DFT results

the TiTaCAl(11-20) surface (space group R3m) (7.7 Å slab) was studied in optB88-vdW, where its vacuum work function equals 3.9 eV.
Within DFT-LDA, the AuSe(010) surface (space group C2/m) (7.5 Å slab) is found to have a vacuum work function of 5.3 eV.
the PtPdGeSi(100) surface (space group Pmn2_1) (5.4 Å slab) was studied in GGA-PBEsol, where its vacuum work function equals 4.7 eV.
Within GGA-PBEsol, the Ir2NiSi6(100) surface (space group I4/mmm) (5.9 Å slab) is found to have a vacuum work function of 4.9 eV.
the TiTaRu2(110) surface (space group P4/mmm) (6.5 Å slab) was studied in GGA-PBEsol, where its vacuum work function equals 4.6 eV.
the FeSi-type OsSi(001) surface (7.1 Å slab) was studied in GGA-PBE, where its vacuum work function equals 4.8 eV.
Within GGA-PBE, the ScNbC2(11-20) surface (space group R-3m) (9.6 Å slab) is found to have a vacuum work function of 3.5 eV.
Within GGA-PBE, a (100) thin film of AuAl (~13 Å thick, outermost Al replaced by Pb) is found to have a vacuum work function of 4.0 eV.
the RhNiAs(100) surface (space group P4/nmm) (5.3 Å slab) was studied in r2SCAN meta-GGA, where its vacuum work function equals 4.9 eV.
Within r2SCAN+SOC, a sheet of PbGeSi6C6Sn2 (space group Pm) (2 layers) (remark: doubtful) is found to have a vacuum work function of 3.9 eV.
Within GGA-PBEsol, a (0001) thin film of VSi2 (roughly 8 angstroms thick) (remark: doubtful) is found to have a vacuum work function of 4.2 eV.
the Hf4C3N(11-20) surface (space group R-3m) (4.9 Å slab) was studied in GGA-PBE, where its vacuum work function equals 3.5 eV.